First-principles data

Crystal & Symmetry & Case & Theory & Remark & Result \\
\hline
W2Ag4CuNi & P4/nmm & - & DFT (PBEsol) & - & electronic density of states near the Fermi level (within about 0.4 eV) 1.003 states/eV per atom \\
Ba2AuCuAs2 & P-6m2 & pressurized to 2 GPa & r2SCAN meta-GGA & - & electronic density of states near the Fermi level (within about 0.2 eV) 0.076 states/eV per atom \\
Zr2Ru6C & Fm-3m & on the lattice of Ti2Ru6C & r2SCAN meta-GGA & - & optical reflectivity at a wavelength of 589 nm 47.01 %; refractive index at 589 nm 3.687; extinction coefficient k at 589 nm 2.422; refractive index at 193 nm 1.563; extinction coefficient k at 193 nm 2.839 \\
Sc3Pd2Zn3Ga & P-6 & - & DFT (PBEsol) & - & E_form -0.64 eV atom⁻¹ \\
RuCoAg2Al6 & P3m1 & -2.4% (10-10) biaxial strain & r2SCAN meta-GGA & - & V/N 15.4 Å³ per atom \\
Ga4As3Bi & Amm2 & Imm2 order & DFT (PBEsol) & - & E_form -0.18 eV atom⁻¹ \\
RbKCuAs & P2_1/m & - & SOGGA & doubtful: it includes the strain energy of another functional's geometry & E_form -0.24 eV atom⁻¹ \\
CdSc2Zr & P4/mmm & +0.75% (001) biaxial strain & DFT (PBEsol) & - & electronic density of states near the Fermi level (within about 0.2 eV) 1.040 states/eV per atom; mean magnitude of the group velocity on the Fermi surface 2.338 10⁵ m/s; total energy per atom referenced to zero strain 0.380 meV/atom; direction-averaged in-plane stress σip (positive for tension) 0.574 GPa \\